First-principles data

gaseous LaF, name: lanthanum monofluoride / G0W0@ωB97X-D3(BJ)//ωB97X-D3(BJ) (remark: not checked against measurements; spin-contaminated) / EB of occupied level 1 (numbered from the HOMO, degenerate levels grouped) 5.8 eV / EB of occupied level 2 (numbered from the HOMO, degenerate levels grouped) 13.8 eV / EB of occupied level 3 (numbered from the HOMO, degenerate levels grouped) 26.3 eV / EB of occupied level 4 (numbered from the HOMO, degenerate levels grouped) 26.8 eV / EB of occupied level 5 (numbered from the HOMO, degenerate levels grouped) 34.9 eV